Computed values

Task: estimate the r2SCAN+rVV10 result for PbS (P63/mmc).
Answer: Pb–S nearest-neighbor distance 2.87 Å

Q: What does r2SCAN+rVV10 give for Na2HPO3·5H2O (Pmn21)?
A: The EFG tensor eigenvalue Vzz for P is 0.78 ×10²¹ V/m² and the asymmetry parameter η of the P EFG tensor is 0.91.